rev-vdW-DF2 gives Ba₂CuS₂Br₂ in I4/mmm a volumetric mass density of 4.93 g/cc, an energy above the lowest-energy combination of other phases of 4 meV atom⁻¹ and a density of states at the Fermi level of 0.18 per eV per atom. r²SCAN+rVV10 predicts that Y₅As₄Te in Immm has a volumetric mass density of 5.72 g/cc, an energy above the lowest-energy combination of other phases of 15 meV atom⁻¹, an energy of cohesion of 5.46 eV per atom and a density of states at the Fermi level of 0.19 per eV per atom. DFT-r2SCAN gives ScNi in Pm3̄m a volumetric mass density of 5.51 g/cc, an energy above the lowest-energy combination of other phases of -50 meV atom⁻¹ and a density of states at the Fermi level of 0.65 per eV per atom. DFT-r2SCAN predicts that Nb₅Ge₃B in P6₃/mcm has a volumetric mass density of 8.33 g/cc, an energy above the lowest-energy combination of other phases of -9 meV atom⁻¹, an energy of cohesion of 6.19 eV per atom and a density of states at the Fermi level of 0.49 per eV per atom. DFT-r2SCAN gives Y₄BS₃ in Cmmm a volumetric mass density of 4.58 g/cc, an energy above the lowest-energy combination of other phases of 8 meV atom⁻¹, an energy of cohesion of 5.82 eV per atom and a density of states at the Fermi level of 0.25 per eV per atom. DFT-r2SCAN predicts that Ti₅Al₃N in P6₃/mcm has a volumetric mass density of 4.12 g/cc, an energy above the lowest-energy combination of other phases of 100 meV atom⁻¹, an energy of cohesion of 5.03 eV per atom and a density of states at the Fermi level of 0.65 per eV per atom. DFT-r2SCAN gives Sr₅Nb₅O₁₇ in Pnnm a volumetric mass density of 5.26 g/cc, an energy above the lowest-energy combination of other phases of -2 meV atom⁻¹, an energy of cohesion of 6.50 eV per atom and a density of states at the Fermi level of 0.14 per eV per atom. DFT-r2SCAN predicts that BaSrCe₂O₆ in Pmc2₁ has a volumetric mass density of 6.03 g/cc, an energy above the lowest-energy combination of other phases of 18 meV atom⁻¹ and an energy of cohesion of 6.30 eV per atom. DFT-r2SCAN gives KIrSe₂ in P3̄m1 a volumetric mass density of 6.97 g/cc, an energy above the lowest-energy combination of other phases of -17 meV atom⁻¹ and an energy of cohesion of 4.03 eV per atom. r²SCAN+U gives Gd₂W₂O₉ in P2₁/c a volumetric mass density of 8.50 g/cc and an energy above the lowest-energy combination of other phases of -3 meV atom⁻¹. r²SCAN+D4 gives Rh3Al4 in R-3m a volumetric mass density of 6.83 g/cc, an energy above the lowest-energy combination of other phases of 75 meV atom⁻¹ and a density of states at the Fermi level of 0.47 per eV per atom. DFT-r2SCAN gives Fe₅Al₃ in Im3̄m a volumetric mass density of 5.99 g/cc, an energy above the lowest-energy combination of other phases of 101 meV atom⁻¹, an energy of cohesion of 4.39 eV per atom and a density of states at the Fermi level of 0.78 per eV per atom.